Relaxed structures from a DFT study of Si on P's site at the In core of the perfect 60° dislocation in InP (F-43m)

They can include metastable forms and reference structures, such as a clean host or a free molecule. Learned potentials proposed many of the starting structures, and made any amorphous part.

The defect in the dipole's cell (In288P287Si, charge -1), relaxed in r2SCAN:
576
Lattice="19.6787 -20.5315 -0.9592 23.5939 20.5315 0.4259 0 0 16.707" pbc="T T T"
P 23.941 -3.843 -0.064
In 19.055 -2.975 -0.068
In 26.357 -2.977 -0.081
P 16.713 -3.88 0.04
P 21.714 -7.256 0.125
P 29.091 -7.196 0.133
In 24.121 -6.403 0.088
P 31.585 -3.592 0.094
P 21.516 -17.535 0.213
In 23.973 -16.659 0.205
P 24.138 -14.093 0.225
In 26.585 -13.259 0.229
P 26.644 -10.674 0.191
In 21.781 -9.815 0.201
In 29.08 -9.803 0.215
In 16.91 -6.418 0.209
In 31.521 -6.228 0.194
P 11.418 -0.629 0.244
In 16.811 -16.682 0.276
P 16.954 -14.127 0.342
In 19.348 -13.241 0.266
P 19.382 -10.685 0.264
In 14.626 -9.846 0.401
P 14.554 -7.317 0.412
In 34.194 -2.891 0.408
P 12.247 -10.709 0.539
In 12.061 -3.082 0.458
In 9.827 -6.615 0.645
P 42.136 -0.465 0.585
In 37.466 0.434 0.616
P 35.006 -0.413 0.692
P 7.411 -7.328 0.77
P 9.802 -4.127 0.804
P 38.01 2.955 0.776
In 5.354 -2.933 0.934
In 33.455 4.069 0.941
In 35.86 7.305 0.893
P 33.443 6.577 1.008
P 6.038 -0.448 1.143
In 1.314 0.465 1.107
P 31.094 3.197 1.078
In 31.016 10.687 1.111
In 8.572 0.384 1.165
P 9.213 2.897 1.194
In 28.658 7.358 1.18
P 28.618 9.883 1.212
In 11.795 3.606 1.276
P 11.774 6.252 1.254
P 26.307 6.433 1.309
In 14.19 7.206 1.318
P 14.209 9.82 1.256
P 21.486 9.811 1.341
In 16.644 10.671 1.324
In 23.884 10.692 1.307
P 23.95 13.25 1.347
P 16.725 13.255 1.327
In 26.343 14.152 1.3
P 16.857 2.952 1.44
In 26.446 3.886 1.355
P 19.116 6.387 1.38
In 21.521 7.248 1.367
In 19.17 14.094 1.367
P 19.398 16.656 1.435
P 26.542 16.702 1.396
In 21.855 17.547 1.439
P 14.92 -0.558 1.464
P 24.105 2.961 1.469
In 19.266 3.821 1.468
In 17.262 0.401 1.627
P 22.158 -0.463 1.72
P 29.314 -0.422 1.722
In 24.526 0.424 1.699
P 20.285 -3.85 2.041
In 22.669 -2.988 1.995
In 31.416 0.855 1.994
P 27.684 -3.801 2.058
In 15.502 -3.006 2.11
In 30.128 -2.883 2.11
P 25.377 -7.243 2.189
In 20.49 -6.4 2.206
In 27.801 -6.374 2.202
In 20.357 -16.66 2.308
P 20.526 -14.102 2.349
In 22.943 -13.232 2.314
P 22.994 -10.667 2.291
P 30.279 -10.727 2.317
In 25.416 -9.816 2.271
P 18.112 -7.276 2.297
P 32.733 -7.172 2.306
P 17.94 -17.571 2.355
In 15.806 -13.236 2.439
In 18.191 -9.823 2.356
P 15.809 -10.697 2.477
In 13.363 -6.479 2.514
In 35.201 -6.388 2.453
P 13.222 -3.958 2.524
P 35.392 -3.809 2.504
In 11.05 -9.909 2.643
In 37.905 -2.991 2.569
P 11.016 -7.401 2.715
P 38.565 -0.484 2.699
In 41.014 0.431 2.681
In 34.036 0.676 2.816
In 6.284 -6.44 2.876
In 8.773 -3.175 2.921
In 36.947 3.917 2.873
P 6.371 -3.906 3.003
P 34.557 3.16 3.011
P 37.014 6.446 2.966
In 32.257 7.375 3.111
P 2.443 -0.427 3.193
In 4.914 0.462 3.226
In 29.915 4.049 3.176
P 32.219 9.888 3.183
P 9.525 -0.734 3.286
P 5.478 2.992 3.252
In 7.989 3.795 3.278
P 8.105 6.38 3.282
P 29.866 6.56 3.255
In 10.57 7.186 3.33
In 13.007 10.741 3.331
In 27.444 10.729 3.313
In 13.553 0.255 3.427
P 13.137 2.838 3.386
P 27.644 3.012 3.449
P 15.452 6.366 3.423
In 25.111 7.285 3.399
P 17.862 9.808 3.417
P 25.065 9.835 3.392
In 20.282 10.665 3.43
P 27.48 13.267 3.376
In 22.778 14.114 3.443
In 15.554 3.778 3.497
In 22.896 3.838 3.542
P 22.733 6.395 3.46
In 17.875 7.232 3.459
P 20.362 13.232 3.452
P 23.006 16.671 3.52
In 25.427 17.59 3.496
P 20.514 2.966 3.577
P 18.539 -0.46 3.759
P 25.759 -0.469 3.827
In 20.913 0.422 3.771
In 28.082 0.497 3.757
P 23.938 -3.845 4.112
In 19.055 -2.976 4.108
In 26.352 -2.986 4.11
P 16.712 -3.882 4.217
P 21.715 -7.256 4.301
P 29.093 -7.189 4.311
In 24.122 -6.405 4.265
P 31.579 -3.572 4.268
P 21.518 -17.534 4.391
In 23.975 -16.658 4.382
P 24.14 -14.091 4.402
In 26.586 -13.256 4.405
In 19.346 -13.242 4.442
P 19.381 -10.685 4.44
P 26.645 -10.67 4.368
In 21.781 -9.815 4.377
In 29.081 -9.801 4.391
In 16.909 -6.42 4.386
In 31.521 -6.224 4.367
P 11.418 -0.63 4.421
In 16.806 -16.682 4.45
P 16.951 -14.127 4.517
In 14.624 -9.849 4.577
P 14.553 -7.319 4.588
In 12.061 -3.083 4.634
In 34.201 -2.892 4.586
P 12.245 -10.713 4.715
In 9.826 -6.617 4.822
P 42.137 -0.465 4.765
In 37.464 0.434 4.793
P 7.41 -7.331 4.946
P 34.994 -0.412 4.87
P 9.802 -4.128 4.981
P 38.001 2.956 4.95
In 5.354 -2.932 5.111
In 33.449 4.063 5.121
In 35.857 7.302 5.07
P 33.441 6.571 5.183
P 6.038 -0.447 5.32
In 8.572 0.384 5.342
In 1.315 0.466 5.285
P 31.089 3.192 5.256
In 31.016 10.684 5.287
P 9.213 2.898 5.371
P 11.775 6.252 5.431
In 28.659 7.352 5.357
P 14.211 9.82 5.433
P 28.618 9.878 5.388
In 11.796 3.605 5.453
In 26.45 3.876 5.532
P 26.309 6.423 5.481
In 14.19 7.205 5.496
In 21.518 7.249 5.545
P 21.485 9.812 5.518
In 16.646 10.671 5.501
In 23.882 10.695 5.486
P 16.726 13.255 5.504
P 23.949 13.252 5.524
In 19.172 14.093 5.544
In 26.343 14.153 5.477
P 14.917 -0.559 5.641
P 16.855 2.951 5.617
P 24.107 2.959 5.642
In 19.263 3.821 5.646
P 19.114 6.387 5.557
P 19.4 16.656 5.612
P 26.541 16.703 5.573
In 21.856 17.547 5.617
In 17.258 0.4 5.803
P 22.158 -0.464 5.893
P 29.321 -0.424 5.879
In 24.525 0.423 5.879
P 20.285 -3.85 6.217
P 27.682 -3.802 6.242
In 22.668 -2.989 6.176
In 31.417 0.859 6.189
In 15.501 -3.007 6.287
In 30.125 -2.894 6.294
In 25.416 -9.816 6.449
P 25.377 -7.243 6.367
In 20.491 -6.4 6.383
In 27.801 -6.378 6.384
P 17.936 -17.571 6.529
In 20.354 -16.661 6.484
P 20.525 -14.102 6.524
In 22.942 -13.232 6.49
P 22.994 -10.667 6.467
P 30.279 -10.725 6.493
In 18.191 -9.823 6.532
P 18.112 -7.277 6.474
P 32.732 -7.166 6.48
In 15.805 -13.237 6.616
In 35.203 -6.388 6.63
P 15.809 -10.698 6.654
In 13.362 -6.48 6.69
P 13.221 -3.96 6.7
P 35.391 -3.809 6.683
In 37.906 -2.992 6.746
In 11.049 -9.911 6.82
P 11.015 -7.403 6.891
P 38.557 -0.484 6.878
In 41.009 0.431 6.858
In 34.039 0.68 7.002
In 6.284 -6.441 7.052
In 8.773 -3.175 7.097
In 36.946 3.918 7.052
P 37.013 6.446 7.144
P 6.371 -3.906 7.18
P 34.554 3.163 7.191
In 32.257 7.371 7.289
P 2.444 -0.427 7.37
In 4.914 0.463 7.403
P 5.479 2.993 7.428
In 29.917 4.045 7.364
P 29.866 6.556 7.432
P 32.219 9.885 7.359
P 9.524 -0.734 7.462
In 7.99 3.796 7.455
P 8.106 6.381 7.458
In 10.571 7.186 7.506
In 13.007 10.743 7.506
In 27.444 10.727 7.489
In 13.554 0.254 7.605
P 13.137 2.837 7.564
P 27.643 3.01 7.626
P 15.453 6.363 7.599
P 22.734 6.394 7.635
In 17.875 7.231 7.637
In 25.113 7.28 7.573
P 17.863 9.808 7.594
P 25.066 9.831 7.566
In 20.282 10.665 7.608
P 20.363 13.231 7.63
P 27.48 13.265 7.552
In 22.778 14.114 7.621
In 15.555 3.777 7.674
In 22.897 3.837 7.72
P 23.007 16.671 7.698
In 25.428 17.591 7.673
P 20.515 2.966 7.752
P 18.535 -0.461 7.933
In 20.909 0.421 7.944
In 28.079 0.494 7.925
P 25.756 -0.471 7.999
P 23.937 -3.846 8.291
In 19.054 -2.976 8.286
In 26.351 -2.986 8.299
In 24.121 -6.405 8.445
P 16.712 -3.882 8.393
P 31.578 -3.574 8.445
P 26.645 -10.671 8.545
P 21.715 -7.256 8.478
P 29.092 -7.191 8.491
In 31.522 -6.227 8.545
P 21.516 -17.534 8.566
In 16.805 -16.683 8.627
In 23.974 -16.658 8.558
P 24.139 -14.091 8.578
In 26.585 -13.257 8.582
In 19.345 -13.242 8.618
P 19.381 -10.686 8.616
In 21.78 -9.816 8.554
In 29.081 -9.802 8.569
In 16.908 -6.42 8.562
P 11.418 -0.63 8.597
P 16.951 -14.128 8.693
In 14.623 -9.849 8.754
P 14.552 -7.319 8.765
In 12.061 -3.083 8.811
In 34.2 -2.891 8.765
P 12.245 -10.714 8.892
P 42.135 -0.465 8.94
In 9.826 -6.616 8.998
In 37.456 0.434 8.974
P 7.41 -7.33 9.122
P 34.984 -0.409 9.058
P 38.001 2.955 9.127
P 9.802 -4.128 9.157
In 35.856 7.301 9.248
In 5.354 -2.933 9.287
In 33.444 4.06 9.307
P 31.088 3.184 9.44
P 33.44 6.569 9.362
P 6.038 -0.448 9.497
In 8.571 0.384 9.519
In 1.313 0.466 9.461
P 9.213 2.897 9.547
In 28.659 7.352 9.535
In 31.016 10.685 9.463
In 11.796 3.605 9.63
P 11.774 6.251 9.607
P 14.212 9.817 9.606
P 28.618 9.878 9.564
In 26.454 3.875 9.717
P 19.116 6.386 9.734
P 26.31 6.423 9.655
In 14.191 7.203 9.671
In 21.521 7.247 9.723
P 21.486 9.811 9.695
In 16.646 10.67 9.677
In 23.883 10.692 9.662
P 23.95 13.25 9.701
P 16.727 13.254 9.68
In 19.172 14.093 9.721
In 26.343 14.152 9.654
P 14.92 -0.557 9.819
P 16.857 2.952 9.794
P 24.108 2.959 9.817
In 19.266 3.82 9.824
P 19.401 16.656 9.79
P 26.542 16.701 9.75
In 21.857 17.547 9.794
P 29.305 -0.43 10.029
In 17.263 0.401 9.982
P 22.149 -0.466 10.063
In 24.515 0.421 10.054
P 20.283 -3.851 10.394
P 27.681 -3.804 10.424
In 22.667 -2.989 10.356
In 31.398 0.845 10.381
P 25.376 -7.245 10.545
In 15.502 -3.006 10.463
In 30.125 -2.892 10.477
P 22.993 -10.668 10.644
In 25.415 -9.818 10.627
P 18.111 -7.277 10.65
P 32.735 -7.181 10.65
In 20.49 -6.401 10.56
In 27.8 -6.379 10.565
P 17.936 -17.572 10.705
In 20.354 -16.661 10.66
P 20.525 -14.103 10.7
In 22.941 -13.233 10.667
P 30.279 -10.73 10.669
In 18.191 -9.823 10.708
In 15.806 -13.237 10.793
P 15.809 -10.697 10.83
In 35.201 -6.389 10.805
In 13.363 -6.479 10.867
P 13.222 -3.958 10.877
P 35.392 -3.811 10.859
In 37.904 -2.992 10.922
In 11.05 -9.909 10.996
In 41.007 0.431 11.034
P 11.016 -7.401 11.068
P 38.556 -0.484 11.056
In 6.285 -6.441 11.229
In 34.023 0.681 11.198
In 36.947 3.916 11.231
In 8.774 -3.175 11.274
P 37.015 6.446 11.32
P 6.372 -3.906 11.357
P 34.556 3.164 11.374
P 2.443 -0.428 11.546
In 32.256 7.373 11.466
P 32.219 9.888 11.535
P 9.525 -0.733 11.638
In 4.913 0.462 11.58
P 5.478 2.992 11.604
In 7.989 3.795 11.631
In 29.916 4.04 11.553
P 8.105 6.379 11.634
P 29.866 6.556 11.608
P 13.137 2.838 11.74
In 10.57 7.184 11.682
P 25.067 9.83 11.743
In 13.008 10.735 11.678
In 27.445 10.726 11.665
P 27.48 13.265 11.729
In 13.554 0.255 11.782
P 27.645 2.994 11.794
P 15.453 6.365 11.776
P 22.737 6.392 11.813
In 17.875 7.231 11.813
In 25.116 7.278 11.75
P 17.862 9.808 11.771
In 20.282 10.665 11.785
P 20.362 13.231 11.807
In 22.778 14.113 11.797
In 25.427 17.59 11.85
P 20.519 2.965 11.93
In 15.555 3.778 11.851
In 22.903 3.834 11.898
P 23.007 16.67 11.874
P 18.543 -0.457 12.113
In 20.92 0.421 12.126
In 28.092 0.471 12.129
P 25.745 -0.471 12.154
P 23.936 -3.849 12.467
In 19.056 -2.974 12.462
In 26.352 -2.983 12.484
In 24.118 -6.407 12.622
P 16.713 -3.879 12.57
P 31.585 -3.613 12.616
P 21.515 -17.535 12.743
In 23.973 -16.66 12.735
P 26.643 -10.676 12.721
In 21.779 -9.817 12.731
In 29.079 -9.806 12.744
P 21.712 -7.258 12.654
P 29.091 -7.2 12.668
In 16.912 -6.416 12.739
In 31.524 -6.24 12.714
In 16.806 -16.684 12.802
P 24.138 -14.093 12.755
In 26.584 -13.26 12.758
In 19.345 -13.243 12.794
P 19.38 -10.686 12.793
P 11.418 -0.63 12.774
P 16.952 -14.128 12.87
In 14.63 -9.841 12.931
P 14.555 -7.313 12.942
In 34.186 -2.893 12.937
In 12.061 -3.083 12.988
P 12.252 -10.699 13.069
P 42.135 -0.465 13.115
In 9.827 -6.616 13.175
P 34.981 -0.412 13.245
In 37.447 0.43 13.151
P 7.411 -7.33 13.299
P 9.802 -4.128 13.334
P 38.004 2.952 13.305
In 35.871 7.317 13.425
In 5.354 -2.933 13.464
In 33.474 4.095 13.491
P 33.456 6.6 13.539
In 1.313 0.465 13.637
P 31.123 3.237 13.624
In 31.017 10.685 13.64
P 6.038 -0.448 13.673
In 8.572 0.384 13.695
P 9.213 2.897 13.724
In 28.661 7.352 13.71
P 28.619 9.878 13.741
In 11.796 3.605 13.807
P 11.774 6.251 13.784
P 26.313 6.419 13.832
In 14.19 7.206 13.849
P 14.209 9.819 13.786
In 23.884 10.692 13.838
In 26.343 14.152 13.83
In 26.462 3.868 13.884
P 19.116 6.387 13.91
In 21.522 7.247 13.898
P 21.486 9.811 13.872
In 16.644 10.671 13.854
P 23.95 13.249 13.877
P 16.725 13.254 13.857
In 19.17 14.093 13.898
P 26.542 16.702 13.927
P 14.92 -0.557 13.995
P 16.858 2.953 13.971
P 24.114 2.954 13.995
In 19.267 3.82 14
P 19.399 16.656 13.966
In 21.855 17.546 13.97
P 22.169 -0.46 14.248
Si 29.35 -0.445 14.2
In 17.263 0.401 14.158
In 24.547 0.415 14.232
In 22.669 -2.987 14.529
In 31.42 0.879 14.521
P 20.285 -3.848 14.571
P 27.685 -3.832 14.593
In 15.502 -3.005 14.641
In 30.142 -2.864 14.644
P 25.364 -7.262 14.72
In 20.492 -6.398 14.737
In 27.784 -6.39 14.736
In 20.353 -16.663 14.837
In 22.938 -13.238 14.844
P 22.987 -10.675 14.821
P 30.278 -10.729 14.847
In 25.408 -9.828 14.803
P 18.113 -7.273 14.827
P 32.731 -7.172 14.835
P 17.936 -17.572 14.882
P 20.522 -14.105 14.878
In 18.195 -9.819 14.886
In 15.815 -13.228 14.97
P 15.814 -10.69 15.007
In 13.364 -6.477 15.044
In 35.199 -6.388 14.983
P 35.388 -3.811 15.033
P 13.222 -3.957 15.055
In 37.9 -2.993 15.098
In 11.051 -9.907 15.174
P 11.017 -7.399 15.246
P 38.561 -0.486 15.227
In 41.009 0.43 15.209
In 6.285 -6.441 15.406
In 34.002 0.708 15.38
In 36.967 3.934 15.408
P 6.372 -3.906 15.533
In 8.774 -3.175 15.451
P 34.586 3.18 15.549
P 37.025 6.46 15.498
In 32.257 7.378 15.643
P 2.443 -0.428 15.723
In 29.905 4.051 15.711
P 32.22 9.892 15.714
P 9.525 -0.733 15.815
In 4.914 0.462 15.757
P 5.478 2.992 15.781
In 7.989 3.795 15.808
P 8.104 6.379 15.812
P 29.866 6.565 15.789
In 27.445 10.727 15.841
P 13.137 2.839 15.917
In 10.57 7.185 15.86
In 25.117 7.277 15.924
P 17.862 9.808 15.948
P 25.067 9.83 15.919
In 13.006 10.741 15.86
P 27.48 13.265 15.906
In 13.554 0.255 15.958
P 27.634 3.019 15.992
In 15.555 3.779 16.027
P 15.452 6.366 15.953
P 22.737 6.392 15.989
In 17.875 7.231 15.989
In 20.282 10.665 15.961
P 20.362 13.231 15.983
In 22.778 14.113 15.973
In 25.427 17.59 16.026
P 20.519 2.965 16.106
In 22.904 3.834 16.068
P 23.006 16.67 16.051
In 28.119 0.49 16.238
P 18.543 -0.458 16.289
In 20.92 0.421 16.299
P 25.773 -0.455 16.368
